DFT results

rev-vdW-DF2 gives a sheet of GeBiSbSe4 in R3m (1L nanosheet) (remark: doubtful) a workfunction of 5.9 eV.

vdW-DF predicts that a sheet of 6H-CdI2 in P-3m1 (2-layer) has an ionisation energy of 6.6 eV.

PBE+D3(BJ) predicts that a sheet of In6Te3Se2S in Cm (1 layer) has a mean distance to the closest neighbouring atom of 2.717 Å, a vertical height h between the lowest and highest atoms of 12.85 Å, a lattice parameter a of 4.200 Å and a cell length b of 11.59 Å.

DFT (PBEsol) gives a (110) film of CdGeAs2 (roughly 8 angstroms thick, using the ordered phase's crystallographic axes, outermost arsenic atoms replaced by phosphorus) an ionisation energy of 5.1 eV.

rev-vdW-DF2 predicts that NbVSe2S2 in P3m1 has a DOS within ~0.4 eV of EF of 0.612 states/eV per atom, a spin polarisation in the vicinity of the Fermi level of 11.09 % and a maximum atom-resolved spin moment of 0.740 μB.

revTPSS predicts that a sheet of ordered GaTe0.5Se0.5 in P6_3mc (1L nanosheet) has a conduction-band effective mass of 0.16 m0.

DFT (PBEsol) gives Ga2AlLi3O6 in C2/m a calculated energy gap of 4.5 eV.

DFT (PBE) gives the BiSi2NbO8(100) surface in I-4m2 (6.8 Å thick layer) (remark: doubtful: it includes the strain energy of another functional's geometry) a γ_surf of 0.4 J/m2.

HSE06@PBE predicts that InAlSb2 in P3m1 has a calculated lowest direct band-gap energy E_dir of 1.066 eV.

DFT (r2SCAN) gives Hf(Ta) (site 2 of 2) in Ta2LiNaO6 in R3 (1 out of 8) (remark: doubtful) a total magnetization of the cell of 1 μB.

DFT (r2SCAN) gives Ge(Sn)^{×} (next to 6 Te) in Sn2GeSeTe2 in P3m1 (supercell size: 24 atoms) an average outward breathing displacement of the defect's nearest neighbours of -0.065 Å and a maximum atomic displacement in the host lattice of 0.091 Å.

DFT-LDA gives the ordered Sn0.5Si0.5O2(100) surface in Pmn2_1 (4.4 Å thick layer) (remark: doubtful: it includes the strain energy of another functional's geometry) a γ_surf of 2.3 J/m2.

HSEsol gives the AlGa2In2As5(11-20) surface in R3m (8.4 Å thick layer) a calculated lowest direct band-gap energy E_dir of 1.665 eV.

DFT (PBEsol) predicts that the ordered NiGe0.5Si0.5(010) surface in Pmc2_1 (17.0 Å thick layer) has a mean distance to the closest neighbouring atom of 2.283 Å, an extent of the slab's atomic coordinates along the surface normal of 15.54 Å and a shortest interatomic contact of 2.210 Å.

DFT-LDA gives AlGa4As2PSb2 in Cm a cell volume per atom of 24 Å^3/atom.

DFT (PBE) predicts that Ga(i)^{×} in ordered Ga0.5Al0.5P in P-4m2 (relative to the pure elements, supercell of 32 atoms) (remark: doubtful: it includes the strain energy of another functional's geometry) has a formation enthalpy of 4.0 eV.

vdW-DF predicts that the B2 FeCo(110) surface in Pm-3m (5.9 Å thick layer) has a net magnetic moment μ of 2.3 Bohr magnetons per atom.

DFT (PBE) gives Pb(Ga) in GaScYN3 in P3m1 (1 out of 4) (remark: doubtful: it includes the strain energy of another functional's geometry) an energy of substitution of 3.2 eV.

DFT-LDA gives Sc(Y) in AlB2-type YB2 (1 out of 8) (remark: doubtful: it includes the strain energy of another functional's geometry) an energy of substitution of -0.5 eV.

PET-MAD-S 1.6 (machine-learned potential) gives GaSb in I-4m2 a cell volume per atom of 23 Å^3/atom.

hybrid DFT (HSE06) predicts that a (11-20) film of ordered Mg0.5Zn0.5Se (roughly 8 Å in thickness, a {110} face of the cubic parent, outermost selenium substituted with tellurium) has a calculated lowest direct band-gap energy E_dir of 3.179 eV.

MS2 gives a sheet of MoSSe in P-3m1 (3-layer) (remark: doubtful) an electron affinity χ of 4.7 eV.

HSE06@PBE gives a sheet of Pt2HfSSe5 in Cm (1L nanosheet) (remark: doubtful) an ionisation energy of 5.9 eV.

DFT (PBEsol) predicts that the (110) surface of TiMoSi4 in F222 (8.2 Å film) has a workfunction of 4.3 eV.

DFT (PBE) predicts that ordered Ta1.5Nb0.5O5 in Amm2 has a cell volume per atom of 18 Å^3/atom.

MEAM (force field) gives the (11-20) surface of MnCo in P-6m2 (7.3 Å film) a γ_surf of 1.8 J/m2.

optB86b-vdW gives the TaTiGe2Si2(100) surface in C2 (8.6 Å thick layer) a workfunction of 4.5 eV.

DFT-LDA predicts that the Y2Ca2CAs2(11-20) surface in P-6m2 (6.2 Å thick layer) has a workfunction of 3.7 eV.

DFT (PBE) gives a (111) film of Ni (about 10 Å thick, with Co for the outermost Ni) a DOS within ~0.2 eV of EF of 1.266 states/eV per atom, a spin polarisation in the vicinity of the Fermi level of -74.17 % and a maximum atom-resolved spin moment of 1.802 μB.

DFT (PBEsol) gives the (100) surface of Mg6SiSnGe in Imm2 (4.6 Å film) an ionisation energy of 3.9 eV.

rev-vdW-DF2 predicts that S(N) (next to 3 B) in SbBN2 in P-3m1 (1 out of 16) (remark: doubtful: the moment doesn't fit the electron count, so bands are partly filled on this k-mesh) has a calculated max. energy gap near EF of 1.028 eV and a calculated energy separation between the highest filled and lowest empty states of 0.000 eV.

r2SCAN+D4 predicts that the orthorhombic InS(001) surface in Pnnm (5.9 Å thick layer) has an ionisation energy of 5.6 eV.